Calculated properties

| compound | case | functional | remark | result |
|---|---|---|---|---|
| diamond cubic Si | Cr at a substitutional site (Cr<sub>Si</sub>), charge 0, spin 1, about Td symmetry, nucleus: Si with 3 Si at 2.35 Å and 1 Cr at 2.44 Å, 2.44 Å from the atom with the most spin, mean of 4 alike | r2SCAN on HSE06 geometries | may be spin-contaminated; the isotropic part lacks core polarization | isotropic ²⁹Si hyperfine coupling a 74.5 MHz; axial ²⁹Si hyperfine coupling b (A∥ = a + 2b) 9.04 MHz |
| electron-impact cracking of CHFBr gas to CHBr⁺ + F + 2e⁻ | - | r2SCAN-D4//ωB97X-D3(BJ) | not checked against measurements | thermochemical threshold energy at 0 K 13.90 eV |
| zinc-blende GeSi | Pb-for-Si substitution (Pb<sub>Si</sub>), ordered approximant, zero net defect charge | DFT-r2SCAN | - | distance from Pb to Ge (the 4 nearest Ge) 2.63 Å; stretching force constant between Pb and Ge (the 4 nearest Ge) 7.3 eV/Å² |
| an isolated pair of neutral Ar and Ga atoms | lowest electronic state found, positive if the Ga end is positive | scalar-relativistic r2SCAN | - | dipole moment (0.5 Å apart) -6.38 D; dipole moment (0.6 Å apart) -1.16 D; dipole moment (0.7 Å apart) -2.39 D; dipole moment (0.8 Å apart) -3.03 D; dipole moment (0.9 Å apart) -3.60 D; dipole moment (1 Å apart) -4.14 D |
| aqueous silicon–carbon bond hydrolysis facilitated by 1,2-diaminoethane in the SiF<sub>3</sub>–CH<sub>3</sub> cluster representing a low-κ organosilicate | 3 added explicit waters, c(etchant) = 1 mol/L, along the associative path | LC-ωPBE-D3(BJ)/SMD//B3LYP-D4 | this method missed its lab check | Gibbs energy of the reactant complex relative to the separated reactants (25 °C) 31.7 kJ/mol; Gibbs energy of the first intermediate relative to the separated reactants (adduct, 25 °C) -28.1 kJ/mol; Gibbs energy of the second transition state relative to the separated reactants (Si-O forms and H transfer, 25 °C) 18.0 kJ/mol; Gibbs energy of the second intermediate relative to the separated reactants (adduct, 25 °C) 14.5 kJ/mol; Gibbs energy of the third transition state relative to the separated reactants (Si-C breaks and H transfer, 25 °C) 113.7 kJ/mol; Gibbs energy of the product complex relative to the separated reactants (25 °C) -120.4 kJ/mol |
| the gas-phase dissociation CrS → Cr + S | - | PBE0-D3(BJ)//ωB97X-D3(BJ) | not checked against measurements | bond dissociation energy at 0 K 3.08 eV |
| W(110) (clean surface) | MoOCl4 adsorbed on a full inhibitor layer of bis(dimethylamino)dimethylsilane (bound by SiMe2(NMe2)2 → SiC4H12N* + C2H6N*; 1.3 per nm²), less one molecule per cell,, supercell area of 1.48 nm² | rev-vdW-DF2//r2SCAN+rVV10 | not checked against measurements; its electronic state is in doubt | molecular adsorption energy (negative if bound) -5.38 eV |
| wurtzite-phase Al<sub>0.67</sub>Sc<sub>0.33</sub>N (0001) layer between two grounded Ti-terminated TiN (111) contacts | 16-cation-layer monodomain film, minority cations ordered in zigzag chains, sharp interfaces, NaCl-type TiN electrodes strained to the film lattice, layer index increasing in the direction of the polarization | r2SCAN+rVV10 | not checked against measurements; the electrode is strained by up to 5.6% | out-of-plane polar cation-anion offset in cation plane 7 0.52 Å; out-of-plane polar cation-anion offset in cation plane 8 0.52 Å; out-of-plane polar cation-anion offset in cation plane 9 0.52 Å; out-of-plane polar cation-anion offset in cation plane 10 0.52 Å; out-of-plane polar cation-anion offset in cation plane 11 0.52 Å; out-of-plane polar cation-anion offset in cation plane 12 0.52 Å |
| gas-phase reaction Al(OEt)3 → Al(OH)(OEt)2 + C2H4 | - | transition-state theory on r2SCAN-D4//PBE0-D3(BJ) | not checked against measurements | log10 of the high-pressure rate constant in s⁻¹ (200 °C) -13.6; log10 of the high-pressure rate constant in s⁻¹ (300 °C) -8.7; log10 of the high-pressure rate constant in s⁻¹ (400 °C) -5.3 |
| reaction Mo(N(CH3)2)4* → Mo(N(CH3)2)3* + N(CH3)2* on Si-terminated tetragonal MoSi2(112) precovered with 6.1 Cl per nm² | A = 1.65 nm² | optB88-vdW//rev-vdW-DF2 | the same calculation in rev-vdW-DF2 missed its lab check on clean surfaces' barriers; the surface itself rearranges; the layer rearranges into a higher form than its reference, and a lower one may exist; the search may have missed a lower arrangement of the layer; may include a further rebuilding of the surface; the clean surface's value is doubtful; it binds differently on the clean surface | energy of the transition state less that on the clean surface, both relative to the gas 1.25 eV |
| Ru(0001) (clean surface) | reaction [C2H3O2]* + Ru(C6H6)(chd) → [C2H3O2]Ru(C6H6)* + chd (Ru(C6H6)(chd) = (benzene)(1,3-cyclohexadiene)ruthenium) at a full inhibitor layer of acetic acid (bound by AcOH → C2H3O2* + ½ H2; 7.6 per nm²), supercell area of 1.57 nm² | rev-vdW-DF2//r2SCAN+rVV10 | not checked against measurements; from a constrained structure, not a true saddle; the true top may be higher | transition-state energy (relative to the separated reactants) 2.86 eV; activation barrier (from the adsorbed state) 3.21 eV |
| (11-20)-oriented α-AlF<sub>3</sub> | reaction Al* + 3 F* + PMe3(g) → Al vacancy + AlF3(PMe3)(g) at a top Al atom (originally bonded to 5 F), cell area 1.39 nm² | r2SCAN+rVV10 | not checked against measurements | overall reaction energy per atom removed 2.60 eV |
| otherwise clean Si(001)-2×1, with one C atom just under the site | reaction SiH2Cl* → SiHCl* + H* (decomposition of an adsorbed fragment; the group's H moves to a surface Si atom that is three or more bonds from its site, and its Si atom bonds to a surface Si atom that is two bonds from its site) at the two atoms of one dimer (Si-SiH2Cl and Si-Cl), 2.36 nm² cell | HSE06-D3(BJ)//r2SCAN+rVV10 | r2SCAN+rVV10 missed its lab check on barriers; other bonds change too | reverse barrier 2.19 eV |
| tetragonal-phase (P4mm) BaTiO<sub>3</sub>(001) with SrO-terminated SrRuO<sub>3</sub>(001) top and bottom contacts shorted together | ferroelectric thickness 17 cation layers, TiO<sub>2</sub> terminal planes, -3% strain along both in-plane axes, cubic perovskite SrRuO<sub>3</sub> contacts strained to match the film, ideally abrupt interfaces, one domain | RPBE on r2SCAN+rVV10 geometries | not checked against measurements; sensitive to spin; carriers spilled into the film in r2SCAN+rVV10, so barriers and fields reflect a pinned band edge, not the interface | out-of-plane electric field in the film (negative if it opposes the polarization) -3.9 MV/cm |
| transition state for the gas-phase ligand-exchange reaction MoF<sub>6</sub> + SiCl<sub>4</sub> → MoClF<sub>5</sub> + SiCl<sub>3</sub>F | on the singlet surface | ωB97X-D3(BJ) | - | Si-F distance (forming bond) 1.76 Å; Si-F Mayer bond order (forming bond) 0.69 |
| zinc-blende AlAs | V_As, net charge +1 e | DFT-PBEsol | a lower structure may have been missed; this charge state may not be the stable one | distance from the vacant site to Al (the 4 nearest Al) 2.36 Å |